Computed values

In2Si2S3O3 (P1), -2% strain applied along the [001] axis by r²SCAN -> calculated band gap 1.96 eV